First-principles data

Task: estimate the r2SCAN with semicore states result for an O atom (bonded to 3 Ga at 1.80 to 2.05 Å) in amorphous In-Ga-Zn oxide (In:Ga:Zn = 1:4:1) (defect-free, quenched sample 2) (remark: such values missed their lab check; a learned potential made the glass).
Answer: quadrupole coupling C_Q of ¹⁷O 5.01 MHz

Q: What does r2SCAN-D4//ωB97X-D3(BJ) give for the gas-phase dissociative electron attachment e⁻ + Si(nPr)Cl → SiCl⁻ + nPr (remark: not checked against measurements)?
A: The thermochemical threshold energy at 0 K is 1.33 eV.

Task: estimate the r2SCAN+rVV10 result for Si(OEt)4 adsorbed on bare NiSi(010), in the setting Pnma, whose b is the shortest axis (coverage 0.44 per nm², intact) (remark: the thin slab distorts; the surface is metastable, as it has a lower form).
Answer: deformation energy of the surface 0.10 eV, deformation energy of the adsorbate 0.45 eV, interaction energy of the deformed adsorbate and surface -2.14 eV and nonlocal dispersion term of the adsorption energy -0.86 eV

Task: estimate the PBEsol ΔSCF on HSE06 geometries result for a Zr atom (bonded to 6 O at 2.05 to 2.46 Å; 2.1 Å from the defect's centre; 3.6 Å into the orthorhombic Hf0.5Zr0.5O2 from the interface) at an O vacancy (charge -2; 1.8 Å into the orthorhombic Hf0.5Zr0.5O2 from the interface) in a stack of o-Hf0.5Zr0.5O2(100) on a-SiO2 (remark: atoms' shifts narrowly missed their lab check; one small model of the interface; the alloy is an ordered stand-in).
Answer: core-level Zr 3d binding-energy shift (relative to the mean line inside the orthorhombic Hf0.5Zr0.5O2 without the defect) -2.15 eV, initial-state part of the Zr 3d shift (relative to the mean line inside the orthorhombic Hf0.5Zr0.5O2 without the defect) -1.42 eV and final-state (screening) part of the Zr 3d shift (relative to the mean line inside the orthorhombic Hf0.5Zr0.5O2 without the defect) -0.73 eV

Q: What does DFT-LDA give for TiO2 in the rutile structure with N on 1 of the O sites and H on 1 of the interstitial sites in 16 formula units (energetically most favorable arrangement found, stress-free monoclinic cell (Cm), referred to ideal rutile axes with a ≤ b) (remark: not checked against measurements; the rutile cell can't hold a distortion that may lower it; undoped rutile TiO2 comes out much too soft; includes local shifts around the defects)?
A: The mean polar displacement of Ti along a is 0.033 Å, the mean polar displacement of Ti along b is 0.020 Å, the mean polar displacement of Ti along c is 0.000 Å and the ionic polarization from formal charges is 8.0 μC/cm².

Task: estimate the B3LYP-D4/C-PCM with 12 explicit outer waters result for the [Ni(C4H4O4)(H2O)5] species in an aqueous medium (octahedral, triplet, ligand bound by 1 carboxyl O; ligand, in any protonation state: succinate).
Answer: mean bond length from Ni to the ligand's carboxyl O 2.071 Å, mean bond length from Ni to water 2.101 Å, number of hydrogen bonds donated to the outer waters 6 and number of hydrogen bonds accepted from the outer waters 7

Q: What does HSE give for a vacancy–magnesium defect pair (V(O)–Mg(Al)) in alpha-Al2O3 (ground-state structure at each charge state q) (remark: not checked against measurements)?
A: The change in formation energy at a hydrostatic volume change of -1.5% (charge -1, Fermi level at the valence band top) is 69 meV, the change in formation energy at a hydrostatic volume change of +1.5% (charge -1, Fermi level at the valence band top) is -77 meV, the change in formation energy at -2% biaxial strain in the (001) plane (charge -1, Fermi level at the valence band top) is 82 meV, the change in formation energy at +2% biaxial strain in the (001) plane (charge -1, Fermi level at the valence band top) is -354 meV, the change in formation energy at -1% strain under uniaxial stress along [100] in the most favourable orientation (charge -1, Fermi level at the valence band top) is 8 meV and the change in formation energy at +1% strain under uniaxial stress along [100] in the most favourable orientation (charge -1, Fermi level at the valence band top) is -71 meV.

Task: estimate the r²SCAN result for an H atom (neighbours Ga at 1.77 Å (which has 4 O); nearest O at 1.86 and 2.54 Å) at interstitial H (charge 0; as H on metal; nearest metals Ga at 1.8 Å, Ga at 2.3 Å, Ga at 2.7 Å, Ga at 3.0 Å and Ga at 3.0 Å) in amorphous Ga2O3 (remark: a learned potential made the glass; this form is never the stable one in HSE06).
Answer: isotropic ¹H hyperfine coupling 906 MHz, principal ¹H hyperfine value (smallest in size) 898 MHz, principal ¹H hyperfine value (middle in size) 906 MHz and principal ¹H hyperfine value (largest in size) 914 MHz

Q: What does HSE06+D3(BJ)//r2SCAN+rVV10 give for Pd_4 cluster on 1L-WSe2 (adsorbed without reacting with the surface) (remark: the same calculation in r2SCAN+rVV10 missed its lab check)?
A: The energy of the heaped or upright form less the flat-lying form is 0.20 eV.

Q: What does ωB97M-V//ωB97X-D3(BJ) give for the gas-phase dissociative ionization e⁻ + TeO2 → TeO + O⁺ + 2 e⁻ (remark: not checked against measurements)?
A: The thermochemical threshold energy at 0 K is 17.36 eV.

Task: estimate the r2SCAN+rVV10 result for an inhibitor layer of HCOOH (bound by HCOOH + OH* → CHO2* + H2O) on amorphous SiO2 surface with an OH density of 4.1 nm⁻² (in-plane cell area 1.45 nm², areal density of 0.7 molecules/nm²) (remark: one patch of a glass that a learned potential made; the slab has a lower form).
Answer: mean length of the O-Si bonds to the surface 1.67 Å, mean Bader charge of a molecule's largest adsorbed fragment -0.84 e and change in the cell's dipole moment from the uninhibited surface (positive if its positive end points outward) -0.11 e Å

Task: estimate the r2SCAN+rVV10 result for the HBr/CoSi2(111) adsorption system, bare substrate with Si-Co-Si trilayer termination (non-dissociative adsorption, θ = 0.91 nm⁻²) (remark: at best metastable, as a reacted form is lower in r2SCAN+rVV10).
Answer: net Bader charge on the adsorbate -0.07 e and work function change on adsorption 0.33 eV